DFT results

Task: estimate the GGA-PBE result for SnGeSi₂O₈ (P1, triclinic) (remark: doubtful: it includes the strain energy of another functional's geometry).
Answer: energy of mixing from GeSiO4 and SnSiO4 in the C2 structure -6.333 meV/atom